Calculated properties

According to DFT (PBEsol), V3S4 (P6_3/m, hexagonal) has a magnetization M of 0.00 μB per atom.